compound, case, functional, smallest bonded Si–Si distance [Å], longest Si–Si bond [Å], silicon–oxygen bond distance to the adsorbate [Å]
bare Si(100) slab with p(2×2) dimer buckling, "surface Si atom (bonded to 3 Si, and to O of the adsorbate; 0.4 Å below the adsorbate-free surface's top heavy atom) beside intact adsorbed EtCOOH, adsorbate coverage of 0.85 per nm²", r2SCAN+rVV10, 2.34, 2.35, 1.70